K$_2$CoO$_3$ (space group Cmcm, orthorhombic)
functional: r²SCAN
ρ: 2.86 g/cc
cohesion energy: 3.96 eV atom⁻¹

Ta$_{12}$C$_{11}$As$_2$ (space group P$\bar{3}$m1, trigonal)
functional: r²SCAN
volume per atom: 12.6 Å^3/atom

CsPt$_2$Ge (space group P6$_3$/mmc, hexagonal)
functional: r²SCAN
ρ: 9.07 g/cc
energy above the convex hull of competing phases: 79 meV/atom
cohesion energy: 4.32 eV atom⁻¹
DOS at E$_F$: 0.47 per eV per atom

FeAl (space group R-3m), (10-10) surface
functional: r²SCAN
vacuum work function: 4.40 eV